First-principles data

compound & symmetry & theory & result \\
\hline
La2ZrN2Te2 & I4/mmm & r2SCAN with spin–orbit coupling & valence-band split-off energy 0.56 eV; valence-band spin splitting 0.00 meV; valence-band linear Rashba/Dresselhaus spin-splitting coefficient 0.00 eV Å; conduction-electron spin splitting 0.00 meV; k-linear conduction-band spin-splitting coefficient 0.00 eV Å \\
PtTi4S8 & C2/m & DFT (r2SCAN) & elastic shear modulus 37.8 GPa; E 96.8 GPa; Poisson coefficient 0.28; ρ$_{calc}$ 4.52 g cm⁻³; bulk modulus under hydrostatic loading 72.8 GPa; universal anisotropic index 1.2 \\
Ca$_{2}$FeIr$_{3}$Ge$_{4}$ & #115 & DFT (r2SCAN) & Ge 4p orbital occupancy per atom 3.0; occupied Ge 4p band center relative to the Fermi level -3.88 eV \\
Rb$_{2}$SnI$_{2}$Br$_{4}$ & #87 & r2SCAN+rVV10 & minimum Sn–Br interatomic distance 2.63 angstrom; minimum Sn–I interatomic distance 2.85 angstrom; minimum Rb–Br interatomic distance 3.60 angstrom \\
VNi$_{3}$Pd$_{2}$ & #65 & DFT (r2SCAN) & Curie temperature 21 K; mean-field estimate of the ordering temperature 24 K; Weiss temperature θ$_{W}$ 24 K; magnon bandwidth 118 meV \\
SrGa$_{3}$Cr$_{9}$O$_{19}$ & #194 & r2SCAN+U & hull distance 0.0 meV atom⁻¹; ρ$_{calc}$ 5.37 g cm⁻³ \\
Tl$_{2}$Nb$_{6}$VCl$_{18}$ & #148 & hybrid DFT (HSE06) & computed minimum direct band gap 1.37 eV; bandgap calculated with spin–orbit coupling (SOC) 1.25 eV \\
PdTe$_{2}$Se$_{4}$I$_{2}$ & #2 & r2SCAN+rVV10 & Bader partial charge averaged over Pd sites 0.03 e; Bader partial charge averaged over Te sites 0.55 e; Bader partial charge averaged over Se sites -0.14 e; Bader partial charge averaged over I sites -0.27 e \\